Calculated properties

We ran GGA-PBEsol on a (11-20)-oriented surface of rhombohedral Cd2PCl [R3m] (thickness t = 4.3 Å) and found that its average nearest-neighbor distance ⟨d_NN⟩ is 2.450 Å, its slab thickness between the outermost nuclei is 3.120 Å and its minimum distance between any two atoms is 2.417 Å.

When the (010) surface of marcasite-type OsP2 [Pnnm] (11.8 Å film) is calculated with r2SCAN meta-GGA, the average nearest-neighbor distance ⟨d_NN⟩ is 2.254 Å, the slab thickness between the outermost nuclei is 10.45 Å and the minimum distance between any two atoms is 2.210 Å.

We ran r²SCAN+D3(BJ) on a sheet of 1T-PtSe2 [P-3m1] (3 layers) and found that its average nearest-neighbor distance ⟨d_NN⟩ is 2.510 Å, its vertical height h between the lowest and highest atoms is 13.30 Å and its average interlayer spacing is 5.334 Å.

When a (0001)-oriented surface of rhombohedral ordered W0.25Mo0.75 [R-3m] (thickness t = 4.6 Å) is calculated with GGA-PBE, the average nearest-neighbor distance ⟨d_NN⟩ is 2.476 Å, the slab thickness between the outermost nuclei is 3.152 Å and the minimum distance between any two atoms is 2.412 Å.

When a (11-20)-oriented surface of hexagonal Pb2Mg [P-6m2] (thickness t = 3.5 Å) is calculated with GGA-PBEsol, the average nearest-neighbor distance ⟨d_NN⟩ is 3.094 Å, the slab thickness between the outermost nuclei is 1.947 Å and the minimum distance between any two atoms is 2.998 Å.

When a (0001)-oriented surface of alpha-Al2O3 (thickness t = 6.6 Å) is calculated with GGA-PBE, the average nearest-neighbor distance ⟨d_NN⟩ is 1.793 Å, the slab thickness between the outermost nuclei is 4.380 Å and the minimum distance between any two atoms is 1.704 Å.

When a sheet of AlOCl [Pmmn] (1 layer) is calculated with PBE+D3(BJ), the average nearest-neighbor distance ⟨d_NN⟩ is 2.015 Å, the vertical height h between the lowest and highest atoms is 5.026 Å, the lattice constant a is 3.150 Å and the unit cell dimension b is 3.635 Å.

We ran GGA-PBEsol on a (110)-oriented surface of orthorhombic PtCo2Fe [Pmmm] (thickness t = 8.4 Å) and found that its average nearest-neighbor distance ⟨d_NN⟩ is 2.455 Å, its slab thickness between the outermost nuclei is 6.358 Å and its minimum distance between any two atoms is 2.386 Å.